DFT results

When the gas-phase reaction SiMe2Cl2 + H2O → SiMe2Cl(OH) + HCl is calculated with ωB97M-V//PBE0-D3(BJ) (remark: not checked against measurements; the barrier from the reactants' complex may be much higher), the single-step enthalpy of the transition state relative to separated reactants at 298 K is 61.9 kJ/mol, the Gibbs free energy of activation at 298 K and 1 bar (one step, relative to separated reactants) is 106 kJ/mol, the Gibbs free energy of activation at 500 K and 1 bar (one step, relative to separated reactants) is 137 kJ/mol and the Gibbs free energy of activation at 700 K and 1 bar (one step, relative to separated reactants) is 169 kJ/mol. We ran r²SCAN-D4//ωB97X-D3(BJ) on the gas-phase reaction MoOCl4 + cyclo[OSiH2OSiH2] → MoO(OSiH2OSiH2Cl)Cl3 (second reactant: a molecular model of a siloxane ring of two Si; surface modeled: silica) (remark: not checked against measurements) and found that its enthalpic barrier at 298 K from infinitely separated reactants along the singlet reaction path is -24.9 kJ/mol. We ran PBE0-D3(BJ)//ωB97X-D3(BJ) on the gas-phase reaction MoOF4 + B(OH)(OSiH3)2 → MoO(OB(OSiH3)2)F3 + HF (second reactant: a molecular model of boron's hydroxyl; surface modeled: silica) (remark: not checked against measurements) and found that its enthalpic barrier at 298 K from infinitely separated reactants along the singlet reaction path is 26.6 kJ/mol. We ran PBE0-D3(BJ)//ωB97X-D3(BJ) on the gas-phase protolysis BCl3 + HCOOH → BCl2OCHO + HCl (remark: the same calculation in ωB97M-V missed its lab check on activation energies; the saddle lies below the separated products) and found that its enthalpic barrier at 298 K from infinitely separated reactants along the singlet reaction path is -14.9 kJ/mol. When the gas-phase reaction Ge(vinyl)4 → GeH(vinyl)3 + C2H2 is calculated with PBE0-D3(BJ) (remark: not checked against measurements; a lower saddle may have been missed), the single-step enthalpy barrier at 298 K is 351.0 kJ/mol and the one-step activation entropy at 298 K and 1 bar is 1 J/(mol K). When the gas-phase protolysis WCl6 + (CH3)2NNH2 → W(CH3N(CH3)NH)Cl5 + HCl is calculated with r²SCAN-D4//ωB97X-D3(BJ) (remark: the same calculation in ωB97M-V missed its lab check on activation energies), the enthalpic barrier at 298 K from infinitely separated reactants along the singlet reaction path is 66.6 kJ/mol. When the gas-phase reaction TeH(iPr) → Te + C3H8 is calculated with r²SCAN-D4//PBE0-D3(BJ) (remark: not checked against measurements; the products need a change of spin), the single-step enthalpy barrier at 298 K is 148.0 kJ/mol. When the gas-phase reaction Se(SiMe3)2 + H2O → Se(SiMe3)(OH) + SiHMe3 is calculated with ωB97M(2)//PBE0-D3(BJ) (remark: not checked against measurements; the barrier from the reactants' complex may be much higher), the single-step enthalpy of the transition state relative to separated reactants at 298 K is 402.5 kJ/mol. We ran CCSD(T)//ωB97X-D3(BJ) on the gas-phase formation of Zr(SiH$_{3}$)F$_{3}$ and SiH$_{3}$F from ZrF$_{4}$ and Si$_{2}$H$_{6}$ by silylation (remark: not checked against measurements; its basis overbinds saddles with such heavy atoms, so the barrier is probably too low) and found that its enthalpic barrier at 298 K from infinitely separated reactants along the singlet reaction path is 139.6 kJ/mol. When vapor-phase NH$_{3}$ addition to RuOF$_{4}$ producing Ru(NH$_{2}$)(OH)F$_{4}$ is calculated with ωB97M-V//ωB97X-D3(BJ) (remark: not checked against measurements; spin-contaminated), the enthalpic barrier at 298 K from infinitely separated reactants along the singlet reaction path is 154.5 kJ/mol. We ran PBE0-D3(BJ) on the gas-phase reaction cyclo[CH(SiI3)CHCHCHCH] → cyclo[CHCHCHCHCHI] + SiI2 (remark: the same calculation in ωB97M-V missed its lab check on main-group barriers; the saddle lies below the separated products) and found that its single-step activation enthalpy at 298 K is 240.7 kJ/mol and its ΔS‡(298 K, 1 bar), single step is -4 J/(mol K). We ran ωB97M-V//ωB97X-D3(BJ) on the gas-phase protolysis MoH2Cp2 + HCOOH → MoH2(HCOO)Cp + CpH (remark: this method missed its lab check on activation energies) and found that its enthalpy barrier at 298 K with respect to the free reactants on the triplet potential energy surface is 193.4 kJ/mol. We ran r²SCAN-D4//PBE0-D3(BJ) on the gas-phase reaction Sc(OiPr)3 → Sc(OH)(OiPr)2 + propene (remark: not checked against measurements) and found that its single-step enthalpy barrier at 298 K is 253.5 kJ/mol. When the gas-phase reaction MoCp2H2 + NH3 → MoCpH2(NH2) + CpH is calculated with r²SCAN-D4//PBE0-D3(BJ) (remark: not checked against measurements; the saddle lies below the separated products; the barrier from the reactants' complex may be much higher), the single-step enthalpy of the transition state relative to separated reactants at 298 K is 172.9 kJ/mol. We ran CCSD(T)//ωB97X-D3(BJ) on the gas-phase reaction MoOF4 + SiH3NHSiH3 → Mo(N(SiH3)2)(OH)F4 (second reactant: a molecular model of an imide bridge; surface modeled: silicon nitride) (remark: not checked against measurements; its basis overbinds saddles with such heavy atoms, so the barrier is probably too low) and found that its enthalpic barrier at 298 K from infinitely separated reactants along the singlet reaction path is 149.0 kJ/mol. When the gas-phase reaction AlEt2Cl + NH3 → AlEtCl(NH2) + C2H6 is calculated with ωB97M-V//PBE0-D3(BJ) (remark: not checked against measurements; the barrier from the reactants' complex may be much higher), the single-step enthalpy of the transition state relative to separated reactants at 298 K is 14.0 kJ/mol, the Gibbs free energy of activation at 298 K and 1 bar (one step, relative to separated reactants) is 60 kJ/mol, the Gibbs free energy of activation at 500 K and 1 bar (one step, relative to separated reactants) is 91 kJ/mol and the Gibbs free energy of activation at 700 K and 1 bar (one step, relative to separated reactants) is 122 kJ/mol.